Fe2Rh2Ca2AsP3 [C2] was studied in SevenNet-l3i5 (machine-learned potential), where its energy of formation equals -0.84 eV per atom. Ga4WCrTi4 [P4/m] was studied in MACE-MPA-0 (machine-learned potential), where its bulk modulus equals 137 GPa. Within DFT-r2SCAN, Y4Po3Te [Pm-3m] is found to have a density of 7.391 g/cm³, a mean distance to the nearest neighbour of 3.147 Å, a lattice constant a of 6.295 Å, a mean distance from Po to its 6 nearest neighbours of 3.147 Å and a mean distance from Te to its 6 nearest neighbours of 3.147 Å. WMoCu4Se8 [I-4m2] was studied in DFT (LDA), where its energy of formation equals -0.28 eV per atom. CuPd3Pt2 [P4/mmm] was studied in vdW-DF3-opt2, where its theoretical band gap equals 0.00 eV. The neutral Ga self-interstitial (Ga_i) in Ga4In4P3As5 [P3m1] (48-atom host supercell, chemical potentials taken from the elemental phases) was studied in WC (remark: doubtful: it includes the strain energy of another functional's geometry), where its defect formation energy equals 1.51 eV. Within SCAN+rVV10, Pb3SnSe4 [P4/mmm] (remark: doubtful: it includes the strain energy of another functional's geometry) is found to have an energy of formation of -0.51 eV per atom. Within DFT (LDA), a substitutional Ta impurity at the Mg site (TaMg) in bridgmanite (MgSiO3) (site fraction 1/8) (remark: doubtful: the moment doesn't fit the electron count, so bands are partly filled on this k-mesh) is found to have a net spin moment of the cell of 1.471 μB and a largest spin moment on one atom of 0.974 μB. Experiment gives undoped ZrO2 (tetragonal, P42/nmc) a band gap of 5.8 eV. Within DD-r2SCANH, a substitutional Ag impurity at the Zr site (AgZr) in ZrO2 [P4_2/nmc] (with 6.25% silver) is found to have a theoretical widest gap near the Fermi level of 3.476 eV, a theoretical gap between filled and empty levels of 1.836 eV, a net spin moment of the cell of 1 μB and a largest spin moment on one atom of 0.288 μB. The (10-10) surface of Pd7Cu4Ga [P-3m1] (7.3 Å film) was studied in r2SCAN+rVV10, where its theoretical band gap equals 0.00 eV. Within SevenNet-l3i5 (machine-learned potential), a substitutional F impurity at the O site (FO) (site 4 of 4) in InGdO3 [P6_3cm] (site fraction 1/18) is found to have a substitution energy of -0.73 eV. Within DFT-r2SCAN, ZrHfPbBaO6 [Cm] (remark: doubtful: the cell and its end members may not have kept one structure) is found to have an energy of mixing from BaPbHf2O6 and BaPbZr2O6 in the Imm2 structure of -0.002 meV/atom. Within DFT-PBEsol, Mo2As3P [P1] is found to have an energy of formation of -0.34 eV per atom. Within DFT-r2SCAN, the (001) facet of InMgCa [Pnma] (slab thickness = 17.5 Å) is found to have a work function of 3.15 eV. A substitutional Bi dopant (BiIn) in In [I4/mmm] (site fraction 1/32) was studied in DFT-HSE06, where its substitution energy equals 0.13 eV. Within DFT-HSE06, the (100) surface of Co4Ni5 [I4/mmm] (14.7 Å film) (remark: doubtful: it includes the strain energy of another functional's geometry) is found to have a surface energy of 1.74 J/m². Within PET-OMat-S (machine-learned potential), TiMn2S4 [Cm] is found to have a shear modulus (Hill average) of 47.41 GPa, a Young's modulus (Hill average) of 105.0 GPa, a Poisson's ratio (Hill average) of 0.107, a longitudinal speed of sound in a polycrystal of 4.993 km/s, a transverse speed of sound in a polycrystal of 3.313 km/s and an elastic Debye temperature of 430.8 K. Cd substituting for Ag in NaY2AgSe4 [P2/m] (1 in 4) was studied in DFT-r2SCAN, where its theoretical widest gap near the Fermi level equals 1.703 eV and its theoretical gap between filled and empty levels equals 0.000 eV. Within HISS, a nanosheet of Mo2SeTe3 [Cm] (3-layer slab) is found to have a theoretical smallest direct gap of 0.995 eV and a hole mass (harmonic mean over directions) of 0.568 m_e. Mn4NbTi [P-3m1] was studied in DFT-PBEsol, where its bulk modulus equals 253 GPa. The (101) facet of BiCu2Sc2 [P4/mbm] (slab thickness = 10.0 Å) was studied in r2SCAN+SOC, where its density of states within about 0.2 eV of the Fermi level equals 0.575 states/eV per atom. Within DFT-HSE06, a substitutional Mn impurity at the Ag site (MnAg) in InAgSe2 [R-3m] (site fraction 1/7) is found to have a density of states within about 0.4 eV of the Fermi level of 0.078 states/eV per atom, a spin polarisation near the Fermi level of -0.21 %, a net spin moment of the cell of 5.045 μB and a largest spin moment on one atom of 4.571 μB. A substitutional Mg impurity at the In site (MgIn) in Sn2InNi3 [P6/mmm] (site fraction 1/6) was studied in optB86b-vdW (remark: doubtful: it includes the strain energy of another functional's geometry), where its substitution energy equals -0.06 eV. Within DFT-HSE06, a neutral Y antisite on the Mg site (YMg) in Y2MgO4 [Imma] (calculated in a cell of 28 atoms) is found to have a theoretical widest gap near the Fermi level of 4.984 eV and a theoretical gap between filled and empty levels of 0.000 eV. Al6NiCo5 [P2/m] was studied in DFT-r2SCAN, where its shortest distance between two atoms equals 2.438 Å. A sheet of HfPt2S2Se4 [C2/m] (1 layer) was studied in r2SCAN+D3(BJ), where its energy of formation equals -0.77 eV per atom. Within DFT-r2SCAN, YZrCo2 [P4/mmm] is found to have a net moment of 0.33 μB per atom. GaAgSr2 [P4/mmm] was studied in DFT-PBEsol, where its bulk modulus equals 33 GPa. A substitutional Ru impurity at the Co site (RuCo) (14-fold site) in Co5USi3 [P4/mmm] (with 5% ruthenium) was studied in rev-vdW-DF2, where its density of states within about 0.4 eV of the Fermi level equals 1.477 states/eV per atom, its spin polarisation near the Fermi level equals 26.11 %, its net spin moment of the cell equals 12.12 μB and its largest spin moment on one atom equals 1.468 μB. A neutral Ta vacancy in TaNb2Si2 [P4/mbm] (30-atom cell) was studied in DFT-HSE06, where its density of states within about 0.4 eV of the Fermi level equals 0.327 states/eV per atom. Within DFT-r2SCAN, a substitutional F impurity at the O site (FO) in Hg2OCl [P-1] (site fraction 1/8) is found to have a lattice constant a of 6.098 Å, a lattice constant b of 6.857 Å, a lattice constant c of 9.568 Å, a mean distance from the doped site to its 4 nearest neighbours of 2.521 Å and a change in volume per atom of 2.778 %. CuZnS2 [P-4m2] was studied in PET-OMAD-S (machine-learned potential), where its shear modulus (Hill average) equals 17.51 GPa, its Young's modulus (Hill average) equals 49.01 GPa, its Poisson's ratio (Hill average) equals 0.399, its longitudinal speed of sound in a polycrystal equals 4.848 km/s, its transverse speed of sound in a polycrystal equals 1.984 km/s and its elastic Debye temperature equals 255.1 K.